Q: What does DFT-LDA give for an atomically thin sheet of Sn2S3Se (remark: doubtful)?
A: The E_vac − E_VBM is 6.37 eV.

Q: What does GGA-PBE give for rock-salt ZrC in Fm-3m (+4.5% uniaxial strain along [001])?
A: The mean density of states in a window of roughly ±0.2 eV centred on EF is 0.156 states/eV per atom, the mean carrier speed at the Fermi energy is 5.527 10⁵ m/s, the strain energy is 29.49 meV/atom and the σ (uniaxial, tension positive) is 15.06 GPa.

Task: estimate the Stillinger-Weber (force field) result for HgZn3S4 in P-4m2 (+2.4% biaxial strain in the (001) plane, other dimensions held).
Answer: wavenumber of the lowest-lying optical phonon at the Brillouin zone centre (negative if imaginary) 48.14 cm^-1

Q: What does GGA-PBE give for elpasolite Cs2NaScF6 in Fm-3m, cubic?
A: The calculated minimum direct energy gap is 6.993 eV.